Computed values

Task: estimate the LDA (VWN) result for Bi2GeMnTe5 [P3m1].
Answer: largest local magnetic moment (spin contribution) 4.258 μB